{"compound": "anatase TiO2", "space_group": "I41/amd", "system": "at 4 GPa", "method": "DFT-PBEsol", "change in volume [%]": -2.152}
{"compound": "Co6ZrSiGe5", "space_group": "P6mm, hexagonal", "system": "pressure: 2.5 GPa", "method": "DFT-PBEsol", "change in volume [%]": -1.226}
{"compound": "BaCuZrO4", "space_group": "I4mm, tetragonal", "system": "pressure: 2 GPa", "method": "DFT-PBEsol", "change in volume [%]": -1.340}
{"compound": "Cu2CdSnO4", "space_group": "I4mm, tetragonal", "system": "pressure: 5 GPa", "method": "r2SCAN+D3(BJ)", "change in volume [%]": -5.493}
{"compound": "beta-Si3N4", "space_group": "P63/m", "system": "at 10 GPa", "method": "DFT-r2SCAN", "change in volume [%]": -3.599}
{"compound": "CsRbSr2I6", "space_group": "P4/mmm, tetragonal", "system": "pressure: 1 GPa", "method": "DFT-PBEsol", "change in volume [%]": -5.680}
{"compound": "chalcopyrite MgSiN2", "space_group": "I-42d", "system": "at 2.5 GPa", "method": "DFT-PBE", "change in volume [%]": -1.397}
{"compound": "Na2PdC2", "space_group": "P-3m1, trigonal", "system": "pressure: 5 GPa", "method": "DFT-r2SCAN", "change in volume [%]": -10.23}
{"compound": "Ga2AlN3", "space_group": "P3m1", "system": "at 12 GPa", "method": "DFT-PBEsol", "change in volume [%]": -5.375}
{"compound": "Zr4In2BO", "space_group": "P-3m1, trigonal", "system": "pressure: 6 GPa", "method": "DFT-PBEsol", "change in volume [%]": -4.557}
{"compound": "MoSbBr", "space_group": "P-6m2, hexagonal", "system": "pressure: 3 GPa", "method": "PBE+D3(BJ)", "change in volume [%]": -5.027}
{"compound": "4H-silicon carbide", "system": "pressure: 10 GPa", "method": "DFT-PBE", "change in volume [%]": -4.226}